{"formula": "CuInSn", "sg": "P4/nmm", "case": "(100) surface, 11.2 Å film", "xc": "DFT-LDA", "remark": "doubtful", "density of states N(E) averaged over approximately EF ± 0.2 eV [states/eV per atom]": 0.451}
{"formula": "Hg₄SeTe₂S", "sg": "P1", "xc": "DFT-LDA", "calculated electronic band gap [eV]": 0.00}
{"formula": "Li₆Co₄Ti₅Hf", "sg": "Amm2", "xc": "GGA-PBEsol", "formation enthalpy [eV/atom]": -0.02}
{"formula": "Sn₄AgSe₅", "sg": "I4/m", "xc": "GGA-PBEsol", "bulk modulus K [GPa]": 61}
{"formula": "Ga₂Au₂CaLa", "sg": "C2/m", "xc": "GGA-PBEsol", "calculated electronic band gap [eV]": 0.00}
{"formula": "IrLaSiP", "sg": "P4/nmm", "case": "cobalt-for-iridium substitution, 1 out of 8", "xc": "HSE06 hybrid DFT", "density of states N(E) averaged over approximately EF ± 0.4 eV [states/eV per atom]": 0.264}
{"formula": "Y6Rh2Al5InGe4", "sg": "Amm2", "xc": "GGA-PBEsol", "cell volume per atom [Å³/atom]": 19.5}
{"formula": "HgCu₂SiSe₂Te₂(110) surface", "sg": "Fmm2", "case": "8.9 Å thin film", "xc": "DFT-LDA", "density of states N(E) averaged over approximately EF ± 0.2 eV [states/eV per atom]": 0.708}
{"formula": "Pd2AuZn", "sg": "Fm-3m", "case": "(110) surface, 11.0 Å film", "xc": "WC", "calculated electronic band gap [eV]": 0.00}
{"formula": "GaNi₂Y(112̄0) surface", "sg": "R3̄m", "case": "12.3 Å thin film", "xc": "GGA-PBEsol", "surface formation energy [J m⁻²]": 1.73}
{"formula": "VAgF₆", "sg": "C2/m", "case": "neutral vacant silver site, 32-atom host supercell", "xc": "mBEEF", "calculated max. energy gap near EF [eV]": 1.126, "calculated HOMO-LUMO gap [eV]": 0.000}
{"formula": "Cs2LiSb", "sg": "Cmcm", "case": "(010) surface, 8.7 Å film", "xc": "rev-vdW-DF2", "electron affinity χ [eV]": 1.56}
{"formula": "Sn₂Ni₃Zr₂(112̄0) surface", "sg": "R3m", "case": "6.5 Å thin film", "xc": "r2SCAN meta-GGA", "surface formation energy [J m⁻²]": 1.71}
{"formula": "α-phosphorus(V) nitride", "sg": "C2/c", "case": "arsenic-for-phosphorus substitution (site 1 of 2), 1 out of 12", "xc": "r2SCAN meta-GGA", "calculated max. energy gap near EF [eV]": 4.091, "calculated HOMO-LUMO gap [eV]": 4.091, "experimental value": "P3N5 (amorphous): optical gap = 5.1 eV (film, approximate value)"}
{"formula": "SiGe", "sg": "Amm2", "case": "neutral vacant silicon site (next to 3 Ge and 1 Si), 32-atom supercell at +1.5% (101̄0) epitaxial strain", "xc": "GGA-PBEsol", "average outward displacement of the defect's nearest neighbors [Å]": -0.099, "displacement d_max of the most displaced host atom [Å]": 0.318}
{"formula": "Au₃Pd₇", "sg": "C2/m", "xc": "GGA-PBEsol", "density of states N(E) averaged over approximately EF ± 0.2 eV [states/eV per atom]": 1.299}
{"formula": "Ti2Pd", "case": "(101) film, about 12 Å thick, with Mg for the outermost Ti", "xc": "WC", "workfunction [eV]": 2.87}
{"formula": "CuHfSc₂", "sg": "P4/mmm", "xc": "GGA-PBEsol", "cell volume per atom [Å³/atom]": 19.3}
{"formula": "PbPdTh", "sg": "F4̄3m", "case": "platinum-for-palladium substitution, 1 out of 8", "xc": "MACE-MPA-0 (machine-learned potential)", "substitution energy [eV]": -0.48}
{"formula": "aluminium sulphide (Al₂S₃)", "sg": "C2/m", "case": "(100)-oriented surface, 7.4 Å thin film", "xc": "GW (G₀W₀@r²SCAN)", "calculated electronic band gap [eV]": 3.75, "experimental value": "bulk Al2S3 (α, P61): band gap = 4.1 eV (300 K)"}
{"formula": "PtSnS₂Se₂", "sg": "C2/m", "case": "2D sheet, N = 2 layers", "xc": "HSE06+D3", "remark": "doubtful", "calculated minimum direct energy gap [eV]": 2.063}
{"formula": "Al₄Fe₃", "sg": "I4/mmm", "case": "zinc-for-iron substitution (9-fold site), 1 out of 15", "xc": "r2SCAN meta-GGA", "density of states N(E) averaged over approximately EF ± 0.4 eV [states/eV per atom]": 0.380, "spin polarization near EF [%]": -5.33, "M_tot per cell [μ_B]": 18.84, "largest local spin magnetic moment μ_spin [μ_B]": 2.450}
{"formula": "cuprous aluminum tetrabromide (CuAlBr₄)", "sg": "P4̄2c", "case": "germanium-for-aluminum substitution, 1 out of 4", "xc": "r2SCAN meta-GGA", "lattice parameter a [Å]": 5.747, "lattice constant c [Å]": 10.73, "⟨dNN⟩ (dopant site, 4-fold coordination) [Å]": 2.529, "volume change per atom [%]": 1.038}
{"formula": "rock-salt TiN", "sg": "Fm-3m", "case": "Sb substituting for Ti, 1 in 27", "xc": "PET-OMat-S (machine-learned potential)", "substitution energy [eV]": 7.75}
{"formula": "Rb3K2CuAs2", "sg": "R-3m", "xc": "PET-OMat-S (machine-learned potential)", "bulk modulus K [GPa]": 16}
{"formula": "AlZnLa", "sg": "Imm2", "case": "neutral vacant lanthanum site (site 2 of 2), 24-atom host supercell", "xc": "r2SCAN meta-GGA", "average outward displacement of the defect's nearest neighbors [Å]": -0.037, "displacement d_max of the most displaced host atom [Å]": 0.161}
{"formula": "ZnAgAu₂(112̄0) surface", "sg": "R3̄m", "case": "7.2 Å thin film", "xc": "HSE06 hybrid DFT", "calculated electronic band gap [eV]": 0.00}
{"formula": "AlInSe₂(010) surface", "sg": "P1̄", "case": "15.1 Å thin film", "xc": "HISS", "remark": "doubtful: it includes the strain energy of another functional's geometry", "surface formation energy [J m⁻²]": 0.13}
{"formula": "Ga₃AgPt₄Ca₂", "sg": "P4̄m2", "xc": "r²SCAN+SOC", "density of states N(E) averaged over approximately EF ± 0.4 eV [states/eV per atom]": 0.351}
{"formula": "MnTl₂SiSe₄", "sg": "I4̄2m", "xc": "PBEsol+DMFT", "remark": "not the ground state", "largest local d moment surviving at long times in the paramagnet [μ_B]": 4.809, "max. instantaneous d moment [μ_B]": 4.829}
{"formula": "Cu₂MnMgS₄(100) surface", "sg": "I4̄2m", "case": "8.0 Å thin film", "xc": "GGA-PBEsol", "largest local spin magnetic moment μ_spin [μ_B]": 3.776}
{"formula": "B4AsP3", "sg": "P-43m", "xc": "WC", "harmonic average of the effective mass of holes over crystal directions [m0]": 0.274, "energy relative to the composition-weighted average of BP and BAs in their F4̄3m forms [meV per atom]": 10.90}